First-principles data

Crystal	Space group	System	Method	Result
As1 B2 P1	P$\bar{4}$m2, no. 115	oxygen at the arsenic position	r2SCAN with HSE06 band edges	transition level above valence band (+1/0) 0.34 eV; transition level below conduction band (+1/0) 1.46 eV; transition level above valence band (0/-1) 1.36 eV; transition level below conduction band (0/-1) 0.44 eV
gallium arsenide	-	sulfur at the arsenic position next to selenium at the arsenic position	HSE	net spin moment (charge +2) 0 μB
wurtzite ZnTe	P63mc	interstitial Zn	r2SCAN+rVV10 with HSE06 band edges	unpaired electrons (charge +2) 0.00; unpaired electrons (charge +1) 1; unpaired electrons (charge 0) 0.00
As2SeS2	P21/c	(110) surface, ending in As over Se, from the bulk band edges	r2SCAN+rVV10	electron affinity 4.25 eV
(2 1 1) Br1 Li6 O5 P1 surface	F$\bar{4}$3m, no. 216	terminated by Li$_2$O$_2$ over O$_2$P (out of O$_2$PBr) and Li, from the bulk band edges	r²SCAN	electron affinity 0.32 eV
Be1 Hg1 Se2	Pna2$_1$, no. 33	native selenium interstitial	r2SCAN with HSE06 band edges	transition level above valence band (+2/+1) 0.38 eV; transition level below conduction band (+2/+1) 1.54 eV; transition level above valence band (+1/0) 0.55 eV; transition level below conduction band (+1/0) 1.37 eV
gold(I) chloride	I4$_1$/amd, no. 141	selenium at the chlorine position	r2SCAN+rVV10 with HSE06 band edges	emission width at 300 K (hole capture at charge -1) 0.20 eV
(1 0 0) As1 Bi1 S3 surface	Pnma, no. 62	terminated by S over As (out of AsS), S, S (out of AsS) and 2 Bi	r2SCAN+rVV10	surface energy 0.37 J/m2